First-principles data

TaGaOBr4 (No. 1)
functional: HSE06 hybrid DFT
calculated band gap: 1.95 eV

CaMg2InO (No. 123)
functional: r2SCAN meta-GGA
remark: doubtful: the cell and its end members may not have kept one structure
mixing energy relative to Ca3InO and Mg3InO in the Pm-3m structure: 20.75 meV atom⁻¹

BaIr2PdGa4 (No. 166)
functional: WC
remark: doubtful
electronic density of states near the Fermi level (within about 0.4 eV): 0.378 states/eV per atom

SrGeOSe2 (No. 19), (100) slab, film 4.6 angstroms in thickness
functional: GGA-PBEsol
CBM depth below vacuum: 3.28 eV